Q: What does r2SCAN give for SrGeF6 (R-3m)?
A: The net spin moment is 0.0 μB per atom.

Task: estimate the r²SCAN with independent particles and HSE06's gap, where absorption reaches 1 per μm result for orthorhombic Sb8O11 (Imm2, No. 44) (remark: by direct transitions alone, 0.13 eV above the indirect gap).
Answer: photon energy at which the absorption coefficient reaches 1 μm⁻¹ 2.77 eV

Task: estimate the r2SCAN result for tetragonal ThCo2Ge2 (P4/nmm, No. 129).
Answer: maximum local magnetic moment 1.06 μB, saturation magnetisation μ_0M_s 0.00 T, absolute DOS spin polarization at E_F 0.0 % and ferromagnetic stabilization energy relative to the lowest competing magnetic order -25 meV per magnetic atom

Q: What does r2SCAN give for SrPoO3 (Pnma)?
A: The net spin moment is 0.0 μB per atom.